DFT results

crystal & space group & case & method & remark & result \\
\hline
CuScF2Cl2 & P4mm & - & PBE+D3(BJ) & - & volumetric mass density 3.630 g cm⁻³; average nearest-neighbor distance ⟨d$_{NN}$⟩ 2.247 Å; unit-cell parameter a 3.536 Å; c 7.955 Å; Sc-site bond length averaged over the 4 nearest neighbours 1.988 Å \\
V3WO8 & P1 & - & PBE & - & highest spin moment of any atom 1.253 μ_B \\
rhombohedral In$_{2}$PAs & R3m, #160 & - & PBE & doubtful & elastic stiffness c44 24.34 GPa; Hill-averaged Poisson ratio 0.283; estimated Vickers hardness (empirical correlation) 4.089 GPa; polycrystalline longitudinal sound velocity 4.245 km s⁻¹; polycrystalline transverse sound velocity 2.333 km s⁻¹; Debye characteristic temperature from elastic data 255.0 K \\
α-BeO & - & +0.5% (0001) biaxial strain & MACE-MPA-0 (machine-learned potential) & - & energy relative to the unstrained structure 0.516 meV per atom; half-trace of the in-plane stress tensor (compression negative) 2.303 GPa \\
orthorhombic Sc$_{2}$InGa$_{2}$N$_{5}$ & Immm, #71 & cell parameters taken from Sc$_{2}$InAl$_{2}$N$_{5}$ & r2SCAN & - & calculated lowest direct bandgap 2.026 eV \\
Ag3In3Sn2 & Pmm2 & at 2 GPa & PBE & - & density of states within about 0.2 eV of the Fermi energy 0.363 states/eV per atom \\
tetragonal Sc$_{5}$N$_{4}$P & I4/m, #87 & +0.75% (001) biaxial strain & PBE & - & strain along the (001) plane normal -0.382 % \\
ZrSi5N8 & Pm & - & CHGNet 0.3.0 (machine-learned potential) & - & volume per atom 11.8 Å3/atom \\
orthorhombic NbWMo & Fmm2, #42 & +3.6% (001) biaxial strain & optB88-vdW & - & calculated electronic band gap 0.00 eV \\
orthorhombic TiPtSi$_{4}$ & F222, #22 & at 20 GPa & PET-MAD-S 1.6 (machine-learned potential) & - & volume per atom 12.5 Å3/atom \\
rhombohedral Ga$_{5}$PAs$_{4}$ & R3m, #160 & +1% (0001) biaxial strain & PBEsol & - & strain along the (0001) plane normal -0.455 % \\
ilmenite-type MnSnO$_{3}$ & R-3, #148 & -1.5% (0001) biaxial strain & mBJ & - & highest spin moment of any atom 4.605 μ_B \\